With LMBJ, we obtain for ordered Mg0.5Hg0.5Te0.25Se0.75 [Pm] a CBM effective mass of 0.18 m0.
With PBEsol, we obtain for AlCu2Sc3 [P4/mmm] a mean atomic volume of 17.3 A^3/atom.
Calculations on Zn2GeTe4 [I-42m] with PBEsol yield a frequency of the lowest Γ-point optical mode (negative values denote imaginary frequencies) of 53.66 cm-1.
With r2SCAN, we obtain for ordered In0.5Ga0.5P0.5Sb0.5 [Pmm2] a length of lattice vector a of 4.226 angstrom, a b of 4.251 angstrom and a unit-cell parameter c of 12.07 angstrom.
With PET-OMAD-S (machine-learned potential), we obtain for a substitutional In impurity at the Sc site (InSc) in ScTe2 [C2/m] (1 in every 10 substituted) an energy of substitution of 3.15 eV.
With vdW-DF3-opt1, we obtain for Zn substituting for Ni in PdNi2S4 [I41/amd] (1 in 8) a N(E) within ~0.4 eV of EF of 0.553 states/eV per atom.
Calculations on ordered Mg0.5Zn1.5LaAl2 [C222] with r2SCAN yield a N(E) within ~0.4 eV of EF of 0.313 states/eV per atom.
With WC, we obtain for Ti4C3As [P63/mmc] a N(E) within ~0.4 eV of EF of 0.361 states/eV per atom.
Calculations on Mo2W2Ta3 [Fmmm] with PET-MAD-S 1.6 (machine-learned potential) yield a mean atomic volume of 16.7 A^3/atom.
With PBEsol, we obtain for Hg2V6N [P4/mmm] a N(E) within ~0.4 eV of EF of 0.967 states/eV per atom.
Calculations on Pt2SrGe(10-10) [P63/mmc] (11.3 Å thick layer) with HSE06 (remark: doubtful: it includes the strain energy of another functional's geometry) yield an E_surf of 1.29 J m⁻².
With r2SCAN, we obtain for CoRu5Sc6(001) [Immm] (20.0 Å thick layer) an avg. NN distance rNN of 2.717 angstrom, a separation of the film's two opposite outermost atomic planes of 17.89 angstrom and a min. internuclear distance of 2.673 angstrom.